Computed values

compound; space group; functional; formation energy [eV/atom]
Cd2OBr2; I-4m2; DFT (r2SCAN); -1.02